First-principles data

compound; symmetry; functional; formation energy [eV atom⁻¹]
BiLi6P; R-3m; r2SCAN meta-GGA; -0.7
NiCoZrHf; F-43m; r2SCAN meta-GGA; -0.3
CaLa7Mn8O24; Pm-3m; r2SCAN+U; -2.9
AuBiSrTe3; P21/m; r2SCAN+rVV10; -0.7
IrCo3; Pmmn; r2SCAN meta-GGA; 0.0
CdCeBa2Se5; Cmc21; r2SCAN+rVV10; -1.9
Bi6ThCe2Ba3; C2/m; r2SCAN+rVV10; -1.0
YPt7Sn2P2; I4/mmm; r2SCAN meta-GGA; -0.7